First-principles data

orthorhombic ZrH₄ (No. 63); rev-vdW-DF2; volume 10.0 Å³/atom